First-principles data

r2SCAN predicts that In-site-doped InGaZnO4 (R3m, Sb/(Sb + In) = 4 at.%, N_Sb = 4.9×10²⁰ cm⁻³) (crystalline, Ga and Zn in distinct layers, ordered neutral dopants, lattice constants fixed at pristine r2SCAN values, SOC neglected) (remark: not checked against measurements) has a calculated mean energy of the impurity band in the gap (above the valence band edge) of 1.50 eV, a calculated bottom of the impurity band in the gap (above the valence band edge) of 1.28 eV, a calculated top of the impurity band in the gap (above the valence band edge) of 1.56 eV, a filling of the impurity band in the gap of 100 %, a share on Sb of the impurity band in the gap of 29 % and a share on Sb's neighbors of the impurity band in the gap of 49 %.
r2SCAN gives Ga-site-doped InGaZnO4 (R3m, B/(B + Ga) = 6.25 at.%, N_B = 7.7×10²⁰ cm⁻³) (Ga/Zn layer-ordered crystal, periodic neutral dopants on C_s sites, pristine r2SCAN cell, no SOC) (remark: not checked against measurements; the valence band edge is ill-defined) a calculated mean energy of the impurity band in the gap (above the valence band edge) of 0.23 eV, a calculated bottom of the impurity band in the gap (above the valence band edge) of 0.20 eV, a calculated top of the impurity band in the gap (above the valence band edge) of 0.26 eV, a filling of the impurity band in the gap of 100 %, a share on B of the impurity band in the gap of 0.0 % and a share on B's neighbors of the impurity band in the gap of 28 %.